DFT results

## KCu2GaS3 (space group Ama2)
HSE06 results
computed band gap Eg: 1.21 eV